First-principles data

crystal & space group & case & theory & remark & result \\
\hline
monoclinic HfO2 & P21/c & S on O's site next to W on Hf's site, charge 0, spin 1, on the O site with 3 Hf at a mean 2.08 Å, about C1 symmetry, nucleus: Hf with 7 O at 2.04 to 2.25 Å, 3.34 Å from the atom with the most spin & r2SCAN on HSE06 geometries & - & atomic spin population (Voronoi partitioning) 0.007 electrons \\
4H-SiC & - & antisite Si on the C sublattice adjacent to a vanadium atom occupying a Si lattice site, 4H polytype, charge -1, spin 1, on the quasi-cubic site of C and the quasi-cubic site of Si, about C3v symmetry, nucleus: Si with 4 C at 1.83 to 1.94 Å and 1 V at 2.64 Å, 2.64 Å from the atom with the most spin, mean of 3 alike & HSE06 & - & atomic spin population (Voronoi partitioning) 0.024 electrons; PAW-sphere s spin population of the atom 0.002 electrons; atomic p spin population ρp (PAW sphere) -0.003 electrons; d-orbital spin population in the atom's PAW sphere 0.010 electrons \\
diamond cubic Si & - & Se–Cl defect pair (Se_{Si}–Clᵢ), charge 0, spin 1/2, about Cs symmetry, nucleus: Si with 4 Si at 2.35 to 2.37 Å, 5.82 Å from the atom with the most spin, mean of 2 alike & DD-PBE0 on HSE06 geometries & probably depends on the cell's size; sensitive to the k-mesh & atomic spin population (Voronoi partitioning) 0.007 electrons \\
ordered Hf₀.₅Zr₀.₅O₂ & Pc & Sc atom occupying a Hf lattice site (Sc_{Hf}), polar orthorhombic phase, Hf and Zr in alternate (001) planes, charge +1, spin 1, about C1 symmetry, nucleus: Hf with 7 O at 2.02 to 2.25 Å, 2.25 Å from the atom with the most spin & PBEsol on HSE06 geometries & a lower, rearranged state exists & atomic spin population (Voronoi partitioning) -0.010 electrons \\
monoclinic ZrO₂ & - & Nb–Si defect pair (Nb_{Zr}–Si_{Zr}), charge 0, spin 1/2, about C1 symmetry, nucleus: Zr with 7 O at 2.03 to 2.31 Å, 3.94 Å from the atom with the most spin & PBEsol on HSE06 geometries & - & atomic spin population (Voronoi partitioning) 0.007 electrons \\